Computed values

MgHgIn4S8 (F-43m, cubic), (110) plane strained biaxially by +4.5% | GLLB-SC | mean electron mass: 0.11 electron masses